DFT results

r2SCAN gives Ce2Mn2Cu6Zn9 (R-3m) a net magnetic moment of 0.00 μB per atom.
PBE predicts that Li5AlGe2 (P-6m2) has a net magnetic moment of 0.00 μB per atom.
r2SCAN+rVV10 predicts that CuIn3As2Se2 (Pm) has a net magnetic moment of 0.00 μB per atom.
r2SCAN predicts that Cr2S3 (C2/m) has a net magnetic moment of 0.00 μB per atom.
r2SCAN predicts that Fr5Pb2F9 (I4/mmm) has a net magnetic moment of 0.00 μB per atom.
PBE predicts that A15 Ta3Au (Pm-3n) has a net magnetic moment of 0.00 μB per atom.
r2SCAN+rVV10 gives LaGdO3 (P3m1) a net magnetic moment of 0.00 μB per atom.
r2SCAN predicts that Mn3CrRh4Te4 (P-4m2) has a net magnetic moment of 1.29 μB per atom.
r2SCAN+U predicts that CrO(OH) (Pnma) has a net magnetic moment of 0.75 μB per atom.
r2SCAN gives Cs2NaP7 (P1) a net magnetic moment of 0.00 μB per atom.
PBE gives KCuO (I4/mmm) a net magnetic moment of 0.00 μB per atom.
PBE predicts that TlMnF4 (C2/c) has a net magnetic moment of 0.67 μB per atom.
LDA gives EuIrGaSn (Cmc21) a net magnetic moment of 1.72 μB per atom.
r2SCAN predicts that MgMnH3 (Pm-3m) has a net magnetic moment of 0.00 μB per atom.
r2SCAN+rVV10 gives SrCuO2Br (Cmcm) a net magnetic moment of 0.00 μB per atom.
r2SCAN predicts that Ti3Cu2As4 (P-3m1) has a net magnetic moment of 0.00 μB per atom.
r2SCAN predicts that BeSi2P2 (I41/amd) has a net magnetic moment of 0.00 μB per atom.
r2SCAN+rVV10 gives TcOCl2 (Immm) a net magnetic moment of 0.00 μB per atom.
r2SCAN gives Na3NdO3 (Imma) (remark: 4f moments left out) a net magnetic moment of 0.00 μB per atom.
PBE+U gives Fe2Mo3O12 (Pm) a net magnetic moment of 0.00 μB per atom.
r2SCAN gives LiAg3Bi2O6 (C2) a net magnetic moment of 0.00 μB per atom.
rev-vdW-DF2 predicts that MoSCl (F-43m) has a net magnetic moment of 0.00 μB per atom.
r2SCAN+rVV10 gives NaTl4Te2I (I4/mcm) a net magnetic moment of 0.00 μB per atom.
r2SCAN gives GdCoNi3B (P6/mmm) a net magnetic moment of 0.00 μB per atom.